Simulation summary

- Co₂Ni₂InSnSb₂ [Pmm2, no. 25]: PBEsol+SOC (remark: doubtful: it includes the strain energy of another functional's geometry) E_mix (ref. CoNiInSb and CoNiSnSb, both Pmma) -4.305 meV/atom
- GeSc₂Te₄ [I-4, no. 82]: PET-MAD-S 1.6 (machine-learned potential) Hill shear modulus 5.06 GPa, Hill-averaged Young's modulus 13.96 GPa, elastic modulus C11 25.26 GPa, elastic modulus C12 17.37 GPa, elastic modulus C13 16.50 GPa, elastic modulus C33 24.15 GPa
- KTaO₃ [C2/m, no. 12], neutral Li interstitial (Liᵢ), 30-atom cell: HSE computed largest Eg near the Fermi energy 4.429 eV, computed energy gap between occupied and unoccupied states 1.265 eV, total spin magnetic moment of the cell 1 μB; vs expt.: undoped KTaO3 (perovskite, Pm-3m): band gap 3.5 eV
- Mg₂Ni₄C [I4₁/amd, no. 141]: MACE-MPA-0 (machine-learned potential) frequency of the lowest Γ-point optical mode (negative values denote imaginary frequencies) 79.22 cm^-1
- Ga₃AlB₃N₇ [R3m, no. 160]: SevenNet-0 (machine-learned potential) enthalpy of formation -0.6 eV per atom
- CsTl₃Cd₂Ti₂O₈ [P-4, no. 81]: MACE-MPA-0 (machine-learned potential) enthalpy of formation -1.9 eV per atom
- Ti6AlAs2 [P-62m], Cd substituting for Al, 16.7% Cd: v2-sregTM electronic density of states near the Fermi level (within about 0.4 eV) 0.648 states/eV per atom
- CaCuO₂ [Cmmm, no. 65], neutral vacant Ca site (Va_Ca), 32-atom cell, from the pure elements: r²SCAN formation enthalpy 7.9 eV